DFT results

compound, space group, system, method, outward displacement from the bulk site (normal to the vicinal surface) [Å], mean change in its bond lengths from the bulk [%]
ruthenium aluminide (RuAl), "Pm-3m, #221", "step along [010] on the Al-terminated (100) surface, unreconstructed, one layer high, from the vicinal (201) surface with terraces 6.0 Å wide, lowest-energy edge termination in PBEsol at midway chemical potentials, whose least coordinated atom is Al with 6 neighbours, with 0.5 more Al atoms per period than the crystal and its terraces would have, for the Al atom with 9 neighbours within 3.09 Å", DFT (PBEsol), -0.18, -2.3
nickel monoaluminide (NiAl), "Pm-3m, #221", "step along [011] on the Al-terminated (100) surface, unreconstructed, one layer high, from the vicinal (3 -1 1) surface with terraces 6.1 Å wide, lowest-energy edge termination in PBEsol at midway chemical potentials, whose least coordinated atom is Al with 7 neighbours, with 1 fewer Al atom per period than the crystal and its terraces would have, for the Al atom with 7 neighbours within 2.98 Å", DFT (PBEsol), -0.11, -2.3